{"compound": "FeCo₃Ge", "space_group": "Cmcm", "system": "(110) slab, 7.6 Å slab", "method": "r2SCAN", "work function [eV]": 4.39}
{"compound": "UNi₂Sn", "space_group": "Fm-3m", "system": "(110) slab, 9.0 Å slab", "method": "PBEsol", "work function [eV]": 3.45}